Computed values

formula; case; method; remark; result
aqueous Si-O scission with F⁻ as the etching species (Si(OH)3-OSiH3 cluster for SiO2); extra explicit waters: 3, etchant: 1 M, mechanism: associative; DLPNO-CCSD(T)/CBS//B3LYP-D4 plus ωB97M-V/SMD solvation; this method missed its lab check; "ΔG(separated reactants → reactant complex) at 25 °C 14.2 kJ/mol; ΔG‡(TS1) vs. separated reactants (Si–F formation, 25 °C) 38.5 kJ/mol; Gibbs free energy of the intermediate (adduct) relative to the separated reactants at 25 °C 25.7 kJ/mol; Gibbs free energy change ΔG on going from the separated reactants to the second TS (Si–O scission) at 25 °C 59.6 kJ/mol; ΔGPC relative to isolated reactants (T = 25 °C) 26.8 kJ/mol"
aqueous cleavage of the Si-C bond of SiF-CH2 at a corner of the cage Si4(CH2)6, whose other corners bear H (a cluster model of SiC) by OH⁻; extra explicit waters: 3, etchant: 1 M, mechanism: associative; PBE0-D3(BJ)/SMD//B3LYP-D4; this method missed its lab check; "ΔG(separated reactants → reactant complex) at 25 °C 34.3 kJ/mol; ΔG‡(TS1) vs. separated reactants (Si–O formation, 25 °C) 87.8 kJ/mol; Gibbs free energy of the intermediate (adduct) relative to the separated reactants at 25 °C 65.1 kJ/mol; Gibbs energy of the Si–C cleavage/H-transfer transition state (TS2) at 25 °C measured from the reactants at infinite separation 124.5 kJ/mol; ΔGPC relative to isolated reactants (T = 25 °C) -67.0 kJ/mol"
the aqueous cleavage of the Si-N bond of Si(OH)3-NHSiH3 (a cluster model of silicon nitride) by NH2O⁻; 3 further explicit waters, etchant at 1 mol/L, associative path; PBE0-D3(BJ)/SMD//B3LYP-D4; this method missed its lab check; "ΔG(separated reactants → reactant complex) at 25 °C -21.0 kJ/mol; ΔG‡(TS1) vs. separated reactants (Si–O formation, 25 °C) 23.2 kJ/mol; ΔG of the first intermediate (adduct) vs. separated reactants at 25 °C -1.8 kJ/mol; relative free energy of the second transition structure (H transfer) at 25 °C, with the sum of the isolated reactants set to zero 37.7 kJ/mol; Gibbs free energy change from the separated reactants to the second intermediate, an adduct, at 25 °C 33.5 kJ/mol; ΔGPC relative to isolated reactants (T = 25 °C) -31.5 kJ/mol"
Mo–O bond cleavage in MoO2(OH)-OMoO2OH (a cluster model of MoO3) by HF together with H3O⁺ in aqueous solution; 3 extra explicit H2O, [preassociated etchant] = 1 M, via initial coordination of the entering group to the metal; PBE0-D3(BJ)/SMD//B3LYP-D4; "this method missed its lab check; includes the metal's uptake of water; the metal may hold too few waters; forms with a further bridge, which can be much lower, were left out"; "ΔG(separated reactants → reactant complex) at 25 °C 22.8 kJ/mol; relative Gibbs energy of intermediate 1 (bond intact, new group other than H2O on the metal center, 25 °C, separated reactants = 0) 2.2 kJ/mol; relative free energy of the second transition structure (H transfer) at 25 °C, with the sum of the isolated reactants set to zero 22.1 kJ/mol; ΔG(separated reactants → Int2) at 25 °C, with the bond still intact and a new ligand other than water on the metal 24.1 kJ/mol; ΔGPC relative to isolated reactants (T = 25 °C) 22.4 kJ/mol"